Calculated properties

sulvanite TaCu3Te4
functional: HSE06
volume: 27.4 Å³/atom

ZrUC2 (No. 166)
functional: r2SCAN
energy of formation: -0.63 eV/atom

BaLaCuO5B (112) surface (No. 100)
functional: r2SCAN
remark: may be polar
surface energy: 1.04 J/m2

Ti2Ni (Fd-3m)
functional: r2SCAN
remark: the magnetic order is undecided
largest atomic moment: 0.10 μB
magnetisation: 0.07 T
size of the spin polarisation at Fermi level: 15 %
lead of parallel spins over the best other order: 1 meV per magnetic atom